Computed values

Q: What does r²SCAN+rVV10 give for Zn2(OH)3Cl (space group Pnma)?
A: The density ρ is 3.72 g/cc, the decomposition energy (negative if stable) is -11 meV per atom and the cohesion energy is 3.60 eV/atom.

Task: estimate the r²SCAN+D4 result for Ge₃Sb₂Se₆ (space group P3m1, #156).
Answer: density ρ 5.51 g/cc and decomposition energy (negative if stable) 70 meV per atom

Q: What does r2SCAN give for LuWN3 (space group P21/m)?
A: The density ρ is 8.92 g/cc, the decomposition energy (negative if stable) is -78 meV per atom and the cohesion energy is 6.50 eV/atom.

Q: What does r2SCAN give for Hf₂N₃Sc₂ (space group R3̄m, #166)?
A: The density ρ is 8.84 g/cc, the decomposition energy (negative if stable) is 34 meV per atom, the cohesion energy is 6.85 eV/atom and the DOS at E_F is 0.34 per eV per atom.

Task: estimate the r²SCAN+rVV10 result for AsCsS₅Se (space group P1, #1).
Answer: density ρ 3.13 g/cc, decomposition energy (negative if stable) 24 meV per atom and cohesion energy 3.14 eV/atom

Task: estimate the r²SCAN+rVV10 result for Bi3Al5O12 (space group Ia-3d).
Answer: density ρ 6.91 g/cc, decomposition energy (negative if stable) 52 meV per atom and cohesion energy 5.61 eV/atom

Task: estimate the r2SCAN result for C₃Hf₂N₂TiZr₂ (space group C2/m, #12).
Answer: density ρ 9.06 g/cc

Task: estimate the r²SCAN+rVV10 result for AgK₃Te (space group R3c, #161).
Answer: density ρ 2.39 g/cc, decomposition energy (negative if stable) 215 meV per atom and cohesion energy 2.20 eV/atom

Task: estimate the r²SCAN+rVV10 result for Cd₂F₇Pm (space group I4/m, #87).
Answer: density ρ 6.64 g/cc and decomposition energy (negative if stable) 50 meV per atom

Q: What does r2SCAN give for Ba₂Nb₄O₇ (space group I4/mmm, #139)?
A: The density ρ is 6.14 g/cc, the decomposition energy (negative if stable) is 417 meV per atom, the cohesion energy is 6.16 eV/atom and the DOS at E_F is 0.34 per eV per atom.

Task: estimate the PBEsol result for CoSi₄ (space group P4/mmm, #123).
Answer: density ρ 4.10 g/cc, decomposition energy (negative if stable) 82 meV per atom and DOS at E_F 0.24 per eV per atom

Task: estimate the r2SCAN result for HfPt₅Si (space group P4/mmm, #123).
Answer: density ρ 17.79 g/cc, decomposition energy (negative if stable) -28 meV per atom, cohesion energy 6.67 eV/atom and DOS at E_F 0.14 per eV per atom